Calculations on Hf2CoAl4 (Cm) (at the lattice parameters of Ti2CoAl4) with r²SCAN (remark: doubtful: the result may have an error that comes from the set-up or the analysis) yield a mean distance from the Hf site to its first shell of neighbours of 2.862 Å.

With r²SCAN, we obtain for Hf5TeS3 (Cm) a mean distance from the Hf site to its first shell of neighbours of 2.819 Å.

Calculations on Hf3Nb2C4 (C2/m) with r²SCAN yield a mean distance from the Hf site to its first shell of neighbours of 2.301 Å.

With r²SCAN, we obtain for Hf7W6O30 (P3) (remark: doubtful: the result may have an error that comes from the set-up or the analysis) a mean distance from the Hf site to its first shell of neighbours of 2.056 Å.